## V2Ni2AgNaO8(20-1) surface (P21/m)
the study of adsorption in HSE06+D4 (starting from r²SCAN+rVV10's structures) results
energy of adsorption of CO from the D4-corrected HSE06 hybrid functional: -0.67 eV

## Al3Pt2(01-11) surface (P-3m1)
the study of adsorption in HSE06+D4 (starting from r²SCAN's structures) results
energy of adsorption of CO from the D4-corrected HSE06 hybrid functional: -1.04 eV

## Be2Ge2AsP3(30-1) surface (C2)
the study of adsorption in HSE06+D4 (starting from r²SCAN's structures) results
energy of adsorption of CO from the D4-corrected HSE06 hybrid functional: -0.92 eV

## Ca3GeI2(001) surface (C2/m), slab: large
the study of adsorption in HSE06+D4 (starting from r²SCAN+rVV10's structures) results
energy of adsorption of CO from the D4-corrected HSE06 hybrid functional: -0.77 eV

## ilmenite-type MnNiO3(0001) surface, slab: large
the study of adsorption in HSE06+D4 (starting from r²SCAN's structures) results
energy of adsorption of CO from the D4-corrected HSE06 hybrid functional: -0.53 eV

## Al2HgS4(101) surface (P-42c), slab: large
the study of adsorption in HSE06+D4 (starting from r²SCAN+rVV10's structures) results
energy of adsorption of CO from the D4-corrected HSE06 hybrid functional: -0.85 eV

## SnZrCs2Te4(10-1) surface (P2/c), slab: large
the study of adsorption in HSE06+D4 (starting from r²SCAN+rVV10's structures) results
energy of adsorption of CO from the D4-corrected HSE06 hybrid functional: -0.84 eV

## Rb4NiPtAs4 (C2/m), (100) surface, slab: large
the study of adsorption in HSE06+D4 (starting from r²SCAN's structures) results
energy of adsorption of CO from the D4-corrected HSE06 hybrid functional: -0.64 eV

## kesterite Cu2ZnSiS4 (I-4), (110) surface, slab: large
the study of adsorption in HSE06+D4 (starting from r²SCAN's structures) results
energy of adsorption of CO from the D4-corrected HSE06 hybrid functional: -0.87 eV

## Pd2PBr(001) surface (P-4m2), slab: large
the study of adsorption in HSE06+D4 (starting from r²SCAN's structures) results
energy of adsorption of CO from the D4-corrected HSE06 hybrid functional: -0.96 eV

## alpha-IrLi2O3(001) surface (C2/m), slab: large
the study of adsorption in HSE06+D4 (starting from r²SCAN's structures) results
energy of adsorption of CO from the D4-corrected HSE06 hybrid functional: -1.11 eV

## SrCa2GeI2 (C2/m), (001) surface, slab: large
the study of adsorption in HSE06+D4 (starting from r²SCAN+rVV10's structures) results
energy of adsorption of CO from the D4-corrected HSE06 hybrid functional: -0.81 eV

## Ni3Pd2Si5 (P21/c), (100) surface
the study of adsorption in HSE06+D4 (starting from r²SCAN's structures) results
energy of adsorption of CO from the D4-corrected HSE06 hybrid functional: -0.61 eV

## Ga2MnO4(11-20) surface (R-3)
the study of adsorption in HSE06+D4 (starting from r²SCAN's structures) results
energy of adsorption of CO from the D4-corrected HSE06 hybrid functional: -0.41 eV

## BeCu2SiSe2S2(010) surface (Pc)
the study of adsorption in HSE06+D4 (starting from r²SCAN's structures) results
energy of adsorption of CO from the D4-corrected HSE06 hybrid functional: -0.63 eV

## Os4AlGaPd2As4Te6(100) surface (P-1), slab: large
the study of adsorption in HSE06+D4 (starting from r²SCAN+rVV10's structures) results
energy of adsorption of CO from the D4-corrected HSE06 hybrid functional: -0.73 eV

## ZnCuAgGeS4(110) surface (I-4), slab: large
the study of adsorption in HSE06+D4 (starting from r²SCAN's structures) results
energy of adsorption of CO from the D4-corrected HSE06 hybrid functional: -0.79 eV

## Al2AgPS6(100) surface (Fdd2), slab: large
the study of adsorption in HSE06+D4 (starting from r²SCAN's structures) results
energy of adsorption of CO from the D4-corrected HSE06 hybrid functional: -0.71 eV

## Pd2NiSi6(0001) surface (P-3m1)
the study of adsorption in HSE06+D4 (starting from r²SCAN's structures) results
energy of adsorption of CO from the D4-corrected HSE06 hybrid functional: -0.66 eV

## ZrInAgS4(110) surface (P4122), slab: large
the study of adsorption in HSE06+D4 (starting from r²SCAN+rVV10's structures) results
energy of adsorption of CO from the D4-corrected HSE06 hybrid functional: -0.66 eV

## Pt8PTe7(001) surface (Cm)
the study of adsorption in HSE06+D4 (starting from r²SCAN's structures) results
remark: on one of two sides that nearly tie
energy of adsorption of CO from the D4-corrected HSE06 hybrid functional: -0.26 eV
E_ads(H) − E_ads(CO) (HSE06+D4): -0.06 eV

## Ti2Ag3LiO6(100) surface (C2/m), slab: large
the study of adsorption in HSE06+D4 (starting from r²SCAN's structures) results
energy of adsorption of CO from the D4-corrected HSE06 hybrid functional: -0.46 eV

## HfCaS3(101) surface (Pnma), slab: large
the study of adsorption in HSE06+D4 (starting from r²SCAN+rVV10's structures) results
energy of adsorption of CO from the D4-corrected HSE06 hybrid functional: -0.66 eV

## AgZn3Pd(PO4)3 (C2/c), (110) surface, slab: large
the study of adsorption in HSE06+D4 (starting from r²SCAN+rVV10's structures) results
energy of adsorption of CO from the D4-corrected HSE06 hybrid functional: -0.92 eV